Al6As5Se (C2/m, monoclinic)
functional: r2SCAN meta-GGA
mean density of states in a window of roughly ±0.4 eV centred on EF: 0.214 states/eV per atom
polycrystalline shear modulus in the Voigt-Reuss-Hill approximation: 60.33 GPa
VRH-averaged elastic modulus E: 147.9 GPa
highest Γ-point phonon frequency of the simulation cell: 365.5 cm⁻¹
Poisson's ratio (Voigt–Reuss–Hill average): 0.226
polycrystalline longitudinal sound velocity: 6.057 km/s

Al3TaLaSr3O12 (Amm2, orthorhombic), point defect Sn_Al (site 2 of 2), substitution level 1/6
functional: HISS
mean density of states in a window of roughly ±0.4 eV centred on EF: 0.225 states/eV per atom

body-centered cubic vanadium metal, point defect Ti_V, 6.25% Ti substitution
functional: DFT (PBEsol)
mean density of states in a window of roughly ±0.4 eV centred on EF: 1.641 states/eV per atom

Pd2YSi (Pnma, orthorhombic)
functional: HSE06 hybrid DFT
mean density of states in a window of roughly ±0.4 eV centred on EF: 0.296 states/eV per atom

In3CoSc3Ge2 (P31m, trigonal), point defect Al_Ge, substitution level 1/6
functional: DFT-LDA
mean density of states in a window of roughly ±0.4 eV centred on EF: 0.434 states/eV per atom

Ir5Rh3 (Cmmm)
functional: HSE06 hybrid DFT
mean density of states in a window of roughly ±0.4 eV centred on EF: 0.824 states/eV per atom

GaRh3La2Si4 (P-4m2, tetragonal), point defect V_Si^0 (site 3 of 3), 30-atom simulation cell
functional: r2SCAN meta-GGA
mean density of states in a window of roughly ±0.4 eV centred on EF: 0.548 states/eV per atom

NiFe (P63/mmc), Pt substituting for Ni, 1 in 18
functional: DFT (PBEsol)
mean density of states in a window of roughly ±0.4 eV centred on EF: 1.107 states/eV per atom
spin polarization near EF: -35.33 %
maximum spin magnetic moment on a single atom: 2.524 μ_B

D03 triiron aluminide
functional: DFT-LDA
mean density of states in a window of roughly ±0.4 eV centred on EF: 1.161 states/eV per atom
spin polarization near EF: -20.18 %
maximum spin magnetic moment on a single atom: 2.315 μ_B
experiment: ordered moment = 1.46 μB (D03, for Fe, 298 K, A site, neutron diffraction)

ZnPd14As (Amm2, orthorhombic), point defect V_Pd^0 (site 5 of 7), 32-atom simulation cell
functional: HSE06 hybrid DFT
mean density of states in a window of roughly ±0.4 eV centred on EF: 0.681 states/eV per atom

A15 Cr3Ge
functional: r2SCAN meta-GGA
mean density of states in a window of roughly ±0.4 eV centred on EF: 0.721 states/eV per atom

InZr4N2 (Cmcm, orthorhombic), point defect Ga_In, substitution level 1/4
functional: HSE06 hybrid DFT
mean density of states in a window of roughly ±0.4 eV centred on EF: 0.304 states/eV per atom

Ni5Pt6Mo (Cmmm, orthorhombic), point defect Ga_Pt (next to 2 Mo, 6 Ni and 4 Pt), substitution level 1/18
functional: HSEsol
remark: doubtful: the cells may be in different spin or electronic states, so their differences needn't come from the stated change
mean density of states in a window of roughly ±0.4 eV centred on EF: 0.393 states/eV per atom
spin polarization near EF: -9.60 %
net magnetic moment of the simulation cell (spin only): 15.07 μ_B
maximum spin magnetic moment on a single atom: 1.286 μ_B

hexagonal magnesium diboride, point defect Ge_Mg, substitution level 1/8
functional: LAK
mean density of states in a window of roughly ±0.4 eV centred on EF: 0.197 states/eV per atom

Al4ZnNi2Ti (I4/mmm, tetragonal), point defect Nb_Ti, substitution level 1/4
functional: r2SCAN+SOC
mean density of states in a window of roughly ±0.4 eV centred on EF: 0.370 states/eV per atom

NiMg11Sr (P-1, triclinic), point defect Ni_i^0, 26-atom simulation cell
functional: DFT (PBEsol)
mean density of states in a window of roughly ±0.4 eV centred on EF: 0.493 states/eV per atom

Ba2SrMgO (P4/mmm), Ca substituting for Ba, 1 in 12
functional: BLYP
mean density of states in a window of roughly ±0.4 eV centred on EF: 0.740 states/eV per atom

Ba4AsSe2 (Cmcm, orthorhombic)
functional: DFT-LDA
mean density of states in a window of roughly ±0.4 eV centred on EF: 0.552 states/eV per atom

IrY4Mg3 (P4/mmm, tetragonal), point defect Y_Ir^0, 32-atom simulation cell
functional: HSE03
mean density of states in a window of roughly ±0.4 eV centred on EF: 0.763 states/eV per atom

Sn3TaS4Se4 (P2/m, monoclinic)
functional: GAM
mean density of states in a window of roughly ±0.4 eV centred on EF: 0.172 states/eV per atom

Zn4YMg8 (C2/m, monoclinic)
functional: DFT-LDA
mean density of states in a window of roughly ±0.4 eV centred on EF: 0.347 states/eV per atom

W2B (tungsten hemiboride) (I4/mcm, tetragonal), point defect As_W, substitution level 1/16
functional: DFT (PBEsol)
mean density of states in a window of roughly ±0.4 eV centred on EF: 0.500 states/eV per atom

MoTa3S6Se2 (Imm2, orthorhombic), point defect Nb_Ta (next to 4 S and 2 Se), substitution level 1/6
functional: HISS
mean density of states in a window of roughly ±0.4 eV centred on EF: 0.389 states/eV per atom

PdScSi (Pnma, orthorhombic)
functional: DFT (PBEsol)
mean density of states in a window of roughly ±0.4 eV centred on EF: 0.637 states/eV per atom

HfPtGa (P-62c), Sn substituting for Ga, 1 in 12
functional: DFT-LDA
mean density of states in a window of roughly ±0.4 eV centred on EF: 0.341 states/eV per atom

Cu2HgGeSe2Te2 (C2), Cl substituting for Te, 1 in 8
functional: r2SCAN+SOC
mean density of states in a window of roughly ±0.4 eV centred on EF: 0.286 states/eV per atom

ordered Ta0.375Nb0.625 (P4/mmm, tetragonal), point defect V_Nb^0 (site 2 of 3), 32-atom simulation cell
functional: HSE12s
mean density of states in a window of roughly ±0.4 eV centred on EF: 1.165 states/eV per atom

CoV8 (I4/mmm, tetragonal)
functional: r2SCAN meta-GGA
mean density of states in a window of roughly ±0.4 eV centred on EF: 1.153 states/eV per atom

ZrTa2C3 (C2/c)
functional: rMS-RPBEl
mean density of states in a window of roughly ±0.4 eV centred on EF: 0.281 states/eV per atom

AgMg2Ca3 (P4/mmm, tetragonal), point defect Mn_Mg, substitution level 1/8
functional: vdW-DF-cx
mean density of states in a window of roughly ±0.4 eV centred on EF: 0.806 states/eV per atom
spin polarization near EF: -7.91 %
net magnetic moment of the simulation cell (spin only): 4.154 μ_B
maximum spin magnetic moment on a single atom: 4.210 μ_B

ReUB3 (P6_3/mmc, hexagonal), point defect Zr_U, substitution level 1/12
functional: optB88-vdW
mean density of states in a window of roughly ±0.4 eV centred on EF: 0.711 states/eV per atom

SnSbTe3 (P2_1/m, monoclinic)
functional: HSE06 hybrid DFT
mean density of states in a window of roughly ±0.4 eV centred on EF: 0.359 states/eV per atom